First-principles data

compound & space group & case & method & remark & frequency of the lowest Γ-point optical mode (negative values denote imaginary frequencies) [1/cm] \\
\hline
RuCuAl intermetallic & No. 216 & +3% biaxial strain in the (111) plane & vdW-DF2 & - & 172.3 \\
tungsten(IV) sulfide (WS$_2$) & No. 194 & +1.5% uniaxial strain along [1-100] & PET-OMat-S+D3(BJ) (machine-learned potential) & - & 22.18 \\
quartz (silicon(IV) oxide) & No. 154 & - & BKS (force field) & - & 169.1 \\
Ni4TiGeO8 & F-43m & - & rigid-ion Morse (force field) & not the ground state & 158.2 \\
Al$_2$AsSb & No. 160 & -1% uniaxial strain along [11-20] & PBEsol & - & 55.31 \\
Cu$_2$InSb (copper indium antimonide) & No. 123 & - & PET-OMat-S (machine-learned potential) & - & -58.49 \\
lithium aluminium oxide (LiAlO$_2$) & No. 194 & - & SevenNet-l3i5 (machine-learned potential) & - & -199.8 \\
Hg2SSe & P-4m2 & -0.5% uniaxial strain along [001] & PET-MAD-S 1.6 (machine-learned potential) & - & 25.23 \\
Hf2ZrTiN4 & Cm & - & PET-OMAD-S (machine-learned potential) & - & 128.9 \\
diantimony tritelluride (Sb$_2$Te$_3$) & - & isolated sheet & SevenNet-l3i5 (machine-learned potential) & - & 37.41 \\
CsO & Immm & at 1 GPa & PBE & - & 67.46 \\
cubic Ag2O & Pn-3m & +0.8% biaxial strain in the (001) plane & MACE-MPA-0+D3(BJ) (machine-learned potential) & - & 24.75 \\
B$_2$NP & No. 187 & - & optB88-vdW & - & -267.6 \\
Zn$_3$Bi$_2$ intermetallic & No. 224 & - & PET-OMAD-S (machine-learned potential) & - & -43.16 \\
ZrTaC$_2$ (zirconium tantalum carbide) & No. 123 & - & PBEsol & - & 195.5 \\
rocksalt zirconium(III) nitride & - & +3% uniaxial strain along [111], other dimensions held & PBE & - & 441.8 \\